Calculated properties

formula	system	functional	median heat-carrier MFP [nm]	median heat-carrier speed [km/s]	τ_median of heat-conducting phonons [ps]
triclinic neodymium orthoborate	temperature: 600 K	DFT-r2SCAN	5.3	2.8	1.6